DFT results

Compound; Symmetry; Method; Bulk modulus [GPa]
Y8Sn3AsTe4; #166; r2SCAN+rVV10; 62